crystal & space group & functional & calculated energy gap [eV] \\
\hline
tetragonal V$_{2}$W$_{2}$CN & I$\bar{4}$m2, #119 & HSE06 hybrid DFT & 0.00 \\